Calculated properties

Q: What does LDA give for Bi₃Sb (Pm, No. 6) (remark: without LO-TO splitting)?
A: The highest zone-center phonon frequency is 126 cm-1.